DFT results

| compound | symmetry | case | theory | remark | result |
|---|---|---|---|---|---|
| Ba4Sr4Ca5 | I4/m | - | PET-OMAD-S (machine-learned potential) | - | volume per atom 49 Å^3/atom |
| ZnAlAsSe | R3m | - | DFT-r2SCAN | - | ΔH<sub>f</sub> -0.7 eV per atom |
| (0 0 1)-oriented CoHfSi surface | Pnma | d<sub>slab</sub> = 10.5 Å | DFT-HSE06 | - | workfunction 3.6 eV |
| In3Ga4P3As4 | Cm | - | DFT (LDA) | - | computed gap between the highest occupied and lowest unoccupied levels 0.000 eV |
| ZrHf<sub>2</sub>S<sub>2</sub>Se<sub>4</sub> | C2/m | - | DFT (LDA) | - | orientationally averaged effective hole mass (harmonic average) 0.254 mₑ |
| Cr3Si-type Mo<sub>3</sub>Si | - | - | vdW-DF2 | - | mean density of states in a window of roughly ±0.4 eV centred on E<sub>F</sub> 0.497 states/eV per atom |
| HfTi4N5 | Immm | (010) surface, 8.6 Å film | DFT-r2SCAN | - | average nearest-neighbor distance ⟨d<sub>NN</sub>⟩ 2.080 Å; separation of the film's two opposite outermost atomic planes 6.625 Å; minimum nearest-neighbour distance 1.991 Å |
| Na2YAgI6 | R3 | neutral I vacancy (4-fold site), 30-atom cell | RS-DDH | - | computed largest energy gap near the Fermi level 1.910 eV; computed gap between the highest occupied and lowest unoccupied levels 1.880 eV; net spin magnetic moment per cell 1 Bohr magnetons; maximum spin magnetic moment on a single atom 0.268 Bohr magnetons |
| ordered Cd<sub>0.75</sub>Zn<sub>0.25</sub>Se | P-43m | point defect Al<sub>Zn</sub>, site fraction 1/4 | rMS-RPBEl | doubtful: it includes the strain energy of another functional's geometry | substitutional energy 0.3 eV |
| (0 1 0)-oriented NiMgSi surface | Pnma | d<sub>slab</sub> = 11.9 Å | DFT-PBEsol | - | computed energy gap 0.0 eV |
| SrTe2 | I4/mcm | (100) surface, 13.8 Å film | WC | - | CBM depth below vacuum 3.8 eV |
| HgKC<sub>2</sub>N<sub>2</sub>I | Cmcm | point defect V<sub>I</sub><sup>0</sup>, 28 atoms per supercell, pure elements as reference | DFT (LDA) | doubtful: it includes the strain energy of another functional's geometry | formation energy 3.1 eV |
| Li<sub>3</sub>BrI<sub>2</sub> | Imm2 | - | PET-MAD-S 1.6 (machine-learned potential) | - | Voigt–Reuss–Hill shear modulus 5.91 GPa; Hill-averaged Young's modulus 15.92 GPa; ν<sub>H</sub> 0.347; longitudinal sound velocity v<sub>l</sub> (polycrystalline) 2.772 km/s; transverse acoustic velocity v<sub>T</sub> in polycrystalline form 1.341 km/s; θ<sub>D</sub> from elastic constants 144.6 K |
| Zn<sub>2</sub>CdMg<sub>2</sub>S<sub>5</sub> | I-4m2 | - | DFT-PBEsol | - | ΔH<sub>f</sub> -1.0 eV per atom |
| ordered Mg<sub>0.5</sub>Zn<sub>0.5</sub>O | P-4m2 | - | DFT-r2SCAN | - | unit-cell parameter a 3.232 Å; lattice constant c 9.052 Å |
| Mn<sub>2</sub>FeCa<sub>4</sub>C<sub>5</sub> | C2/m | - | DFT-PBEsol | - | mean density of states in a window of roughly ±0.4 eV centred on E<sub>F</sub> 0.596 states/eV per atom; spin polarization around the Fermi energy -45.48 %; Voigt–Reuss–Hill shear modulus 35.95 GPa; Hill-averaged Young's modulus 93.88 GPa; frequency of the highest optical mode at Γ in the computed cell 1562 1/cm; maximum spin magnetic moment on a single atom 2.216 Bohr magnetons |
| NbBiO<sub>4</sub> | I4<sub>1</sub>/a | point defect Nb<sub>Bi</sub><sup>0</sup>, 24 atoms per supercell, pure elements as reference | r2SCAN+D3(BJ) | - | formation energy -1.2 eV |
| W<sub>6</sub>NbTaS<sub>12</sub>Se<sub>4</sub> | Imm2 | - | r2SCAN+D3(BJ) | - | volume per atom 19 Å^3/atom |
| RhNb<sub>3</sub> | Pm-3n | point defect Sn<sub>Rh</sub>, site fraction 1/8 | DFT-HSE06 | - | substitutional energy 1.2 eV |
| (10-11)-oriented AlZn<sub>4</sub> surface | R-3m | d<sub>slab</sub> = 9.6 Å | DFT-PBEsol | - | workfunction 4.2 eV |
| PdNa<sub>2</sub>Cl<sub>6</sub> | R-3 | 2D sheet, 4-layer-thick film | r2SCAN+D3(BJ) | - | cleavage energy 0.3 J m⁻² |
| RuCo2Al | - | (110) film, about 8 Å thick, with Pt for the outermost Al | DFT-r2SCAN | - | workfunction 5.1 eV |
| Cu<sub>2</sub>MoTi<sub>3</sub> | P4/mmm | - | PET-OMat-S (machine-learned potential) | - | compression modulus 132 GPa |
| SnFrBr<sub>3</sub> | Pm-3m | - | r2SCAN+D3(BJ) | - | ΔH<sub>f</sub> -1.5 eV per atom |